Hf4N4O in I4/m, tetragonal by r2SCAN => heat of formation -2.1 eV atom⁻¹